{"compound": "Ta4FeZn", "space_group": "P4/mmm, no. 123", "method": "DFT-PBEsol", "remark": "without LO-TO splitting", "highest-frequency Γ mode without LO–TO splitting [1/cm]": 216}
{"compound": "Zn7S2Te5", "space_group": "R3m, no. 160", "method": "MACE-MPA-0 (machine-learned potential)", "remark": "without LO-TO splitting", "highest-frequency Γ mode without LO–TO splitting [1/cm]": 280}
{"compound": "Sr2SnSb2", "space_group": "Cmc21, no. 36", "method": "DFT-PBEsol", "remark": "without LO-TO splitting", "highest-frequency Γ mode without LO–TO splitting [1/cm]": 155}
{"compound": "NbSnSi6C4Ge4", "space_group": "Amm2", "method": "PET-OMAD-S (machine-learned potential)", "remark": "without LO-TO splitting", "highest-frequency Γ mode without LO–TO splitting [1/cm]": 780}
{"compound": "MoWRu2Ni4Si10", "space_group": "C2", "method": "MACE-MPA-0 (machine-learned potential)", "remark": "without LO-TO splitting", "highest-frequency Γ mode without LO–TO splitting [1/cm]": 350}
{"compound": "TaRu2Co", "space_group": "Pmm2, no. 25", "method": "DFT-PBEsol", "remark": "without LO-TO splitting", "highest-frequency Γ mode without LO–TO splitting [1/cm]": 225}
{"compound": "Hg3Pb2S2Te3", "space_group": "Cm, no. 8", "method": "MACE-MPA-0 (machine-learned potential)", "remark": "without LO-TO splitting", "highest-frequency Γ mode without LO–TO splitting [1/cm]": 249}
{"compound": "TiAu2Ga", "space_group": "P4/mmm", "method": "DFT-r2SCAN", "remark": "without LO-TO splitting", "highest-frequency Γ mode without LO–TO splitting [1/cm]": 222}
{"compound": "VMo2Si3C6", "space_group": "P3m1, no. 156", "method": "MACE-MPA-0 (machine-learned potential)", "remark": "without LO-TO splitting", "highest-frequency Γ mode without LO–TO splitting [1/cm]": 802}
{"compound": "MgTl2CdF6", "space_group": "P4/mmm, no. 123", "method": "DFT-PBEsol", "remark": "without LO-TO splitting", "highest-frequency Γ mode without LO–TO splitting [1/cm]": 512}
{"compound": "Cs2RbNbOF5", "space_group": "I4mm, no. 107", "method": "SevenNet-0 (machine-learned potential)", "remark": "without LO-TO splitting", "highest-frequency Γ mode without LO–TO splitting [1/cm]": 857}
{"compound": "CaNi4In2Sn", "space_group": "R-3m", "method": "DFT-HSE06", "remark": "without LO-TO splitting", "highest-frequency Γ mode without LO–TO splitting [1/cm]": 242}